DFT results

According to DFT-r2SCAN, arsenic substituting for a threefold-coordinated silicon atom bonded to three nitrogen atoms close to the interface of SiO2 on Si3N4 (d_int = 2.0 Å (in a-Si3N4, from interface #1)) (remark: one site in one model; shallow levels aren't counted; the defect moves or rebonds away from this site) has a stable charge with the Fermi level at the VBM of amorphous Si3N4 of 0.00 e and a stable charge with the Fermi level at the CBM of amorphous Si3N4 of -2 e.